Calculated properties

We ran PET-OMat-S (machine-learned potential) on Ta3W3Mo2 in Immm, no. 71 and found that its formation energy per atom is -0.11 eV per atom. We ran DFT-LDA on NaLiH2Se2 in Pnn2, no. 34 (remark: doubtful: it includes the strain energy of another functional's geometry) and found that its formation energy per atom is -0.60 eV per atom. We ran HSE on AgCd2AlSe4 in I-42m, no. 121 and found that its formation energy per atom is -0.77 eV per atom. We ran HSE on PtCu6 in R-3m, no. 166 (remark: doubtful: it includes the strain energy of another functional's geometry) and found that its formation energy per atom is -0.06 eV per atom. When Mg4NiPtS8 in C2/m, no. 12 is calculated with MS2 (remark: doubtful: it includes the strain energy of another functional's geometry), the formation energy per atom is -0.91 eV per atom. We ran PET-OMAD-S (machine-learned potential) on Hf2TiTe6 in R-3 (remark: doubtful: it includes the strain energy of another functional's geometry) and found that its formation energy per atom is -0.77 eV per atom. When LiLuTe2 in R-3m, no. 166 is calculated with DFT-LDA (remark: doubtful: it includes the strain energy of another functional's geometry), the formation energy per atom is -1.23 eV per atom. We ran MACE-MPA-0 (machine-learned potential) on NiAuSn6 in C2/m, no. 12 and found that its formation energy per atom is -0.08 eV per atom. We ran GGA-PBEsol on Sc6BiO12 in R-3, no. 148 and found that its formation energy per atom is -2.98 eV per atom. We ran rVV10 on CdPSe2S in C2/m, no. 12 and found that its formation energy per atom is -0.35 eV per atom. We ran HSE on MoAl2Cu3 in C2 (remark: doubtful: a missing or small moment may come from starting with too little spin, or none) and found that its formation energy per atom is 0.09 eV per atom. When CuBiSF2 in Cmcm, no. 63 is calculated with vdW-DF-cx (remark: doubtful: it relaxed to a cell whose proportions differ from the given one's by over 8%), the formation energy per atom is -1.42 eV per atom.